First-principles data

DFT-r2SCAN gives Bi substituting for Hg (next to 2 Se and 2 Te) in Cd2Hg2Se3Te in P1 (1 in 8) a substitutional energy of 1.13 eV.

DFT (LDA) gives a cadmium dopant on a copper site (Cd_Cu) (next to 3 Al, 3 Co, 1 Cu and 4 Hf) in Hf2CoCu3Al2 in P3m1 (1 of 12 replaced) (remark: doubtful: it includes the strain energy of another functional's geometry) a substitutional energy of 1.13 eV.

DFT-r2SCAN predicts that an iridium dopant on a tungsten site (Ir_W) in alpha-tungstic oxide in P4/nmm (1 of 8 replaced) has a substitutional energy of 7.76 eV.

DFT-HSE06 predicts that a copper dopant on a lead site (Cu_Pb) (site 2 of 3) in Pb6STe5 in P-3m1 (1 of 24 replaced) (remark: doubtful: it includes the strain energy of another functional's geometry) has a substitutional energy of 1.54 eV.

DFT-HSE06 gives S substituting for O (4-fold site) in Mg2BiVO6 in Cmcm (1 in 24) a substitutional energy of 3.17 eV.

DFT (LDA) gives a gallium dopant on a germanium site (Ga_Ge) (site 5 of 5) in Ge5Si in P-1 (1 of 20 replaced) a substitutional energy of 0.16 eV.

WC predicts that Zn substituting for B in InAl2BP4 in Amm2 (1 in 4) (remark: doubtful: it includes the strain energy of another functional's geometry) has a substitutional energy of -1.41 eV.

MACE-MPA-0 (machine-learned potential) predicts that a hafnium dopant on an yttrium site (Hf_Y) in YCoSi in P4/nmm (1 of 8 replaced) has a substitutional energy of 0.25 eV.

SevenNet-0 (machine-learned potential) gives a silver dopant on a nickel site (Ag_Ni) in Hf2TiNi4Si4 in Immm (1 of 12 replaced) a substitutional energy of 2.02 eV.

DFT-r2SCAN gives a mercury dopant on a gallium site (Hg_Ga) in Mg3Ru3Ga2B in P31m (1 of 6 replaced) a substitutional energy of 1.21 eV.

DFT-HSE06 predicts that Cl substituting for S in Zn5SSe3Te in R3m (1 in 4) (remark: doubtful: it includes the strain energy of another functional's geometry) has a substitutional energy of 1.53 eV.

DFT-HSE06 gives Ge substituting for Sc in wolframite-type ScTaO4 in P2/c (1 in 4) (remark: doubtful: it includes the strain energy of another functional's geometry) a substitutional energy of 7.86 eV.

HSE06+D3(BJ) gives a niobium dopant on a tantalum site (Nb_Ta) in tantalum(IV) sulfide in R-3m (1 of 8 replaced) a substitutional energy of 0.07 eV.

MACE-MPA-0 (machine-learned potential) predicts that a lanthanum dopant on a hafnium site (La_Hf) in HfNi2Si2 in I4/mmm (1 of 5 replaced) has a substitutional energy of 0.47 eV.

DFT-r2SCAN predicts that Na substituting for Mg in Mg2Pb5Se7 in P-1 (1 in 4) has a substitutional energy of 0.68 eV.

r2SCAN+SOC gives an antimony dopant on a sulfur site (Sb_S) (next to 3 Nb) in a sheet of NiNb2S4Se2 (1 of 12 replaced) (remark: doubtful: it includes the strain energy of another functional's geometry) a substitutional energy of 1.98 eV.

DFT-PBEsol gives a tin dopant on an antimony site (Sn_Sb) (5-fold site) in CuTi2Sb3 in P-4m2 (1 of 12 replaced) a substitutional energy of 0.58 eV.

DFT-PBEsol predicts that Mn substituting for Ge (site 2 of 3) in CaGeO3 wollastonite in P-1 (1 in 6) has a substitutional energy of 1.20 eV.

vdW-DF-C09 predicts that a strontium dopant on a lanthanum site (Sr_La) in LaCuHf2N4 in Cmcm (1 of 6 replaced) (remark: doubtful: it includes the strain energy of another functional's geometry) has a substitutional energy of 1.52 eV.

DFT-r2SCAN predicts that C substituting for O (5-fold site) in Cd2SnO4 in Pbam (1 in 16) has a substitutional energy of 7.51 eV.

DFT-PBEsol predicts that Pb substituting for In (site 3 of 3) in In6AlP7 in C2 (1 in 12) (remark: doubtful: it relaxed to a cell whose proportions differ from the given one's by over 8%) has a substitutional energy of 1.53 eV.

MS-PBEl gives a cobalt dopant on a nickel site (Co_Ni) in LaSc2Ni in P4/mmm (1 of 8 replaced) (remark: doubtful: it includes the strain energy of another functional's geometry) a substitutional energy of 0.31 eV.

DFT (LDA) predicts that a lead dopant on a tantalum site (Pb_Ta) in Ti3Ta2C4 in C2/m (1 of 6 replaced) (remark: doubtful: it includes the strain energy of another functional's geometry) has a substitutional energy of 5.20 eV.

BEEF-vdW predicts that a chlorine dopant on an oxygen site (Cl_O) (site 3 of 5) in zinc molybdenum oxide in C2/m (1 of 16 replaced) (remark: doubtful: it includes the strain energy of another functional's geometry) has a substitutional energy of 2.41 eV.

SevenNet-0 (machine-learned potential) gives a bismuth dopant on a tellurium site (Bi_Te) in Cu2ZnSiS2Te2 in Fmm2 (1 of 8 replaced) a substitutional energy of 0.75 eV.

DFT-r2SCAN gives a tin dopant on an antimony site (Sn_Sb) in InGa3P3Sb in Pmm2 (1 of 4 replaced) a substitutional energy of 0.50 eV.

DFT-PBEsol predicts that Mn substituting for Ru in NaCa3RuO6 in R-3c (1 in 4) (remark: not the ground state) has a substitutional energy of -1.90 eV.

DFT-r2SCAN gives a titanium dopant on a hafnium site (Ti_Hf) (next to 2 Au, 6 Hf and 5 Zn) in Hf4AuZn3 in Pmm2 (1 of 16 replaced) a substitutional energy of 0.19 eV.

MACE-MPA-0+D3(BJ) (machine-learned potential) predicts that a chromium dopant on a silver site (Cr_Ag) in chalcopyrite silver aluminium telluride (1 of 8 replaced) has a substitutional energy of 1.11 eV.

r2SCAN+SOC predicts that a phosphorus dopant on a sulfur site (P_S) in V2CS in R-3m (1 of 7 replaced) has a substitutional energy of 0.80 eV.

PET-MAD-S 1.6 (machine-learned potential) gives Zn substituting for Ga in CuGaSiSe4 in I-4 (1 in 5) a substitutional energy of 0.18 eV.

PET-OMat-S (machine-learned potential) gives a scandium dopant on an yttrium site (Sc_Y) in YIrZn in P31m (1 of 9 replaced) a substitutional energy of 0.18 eV.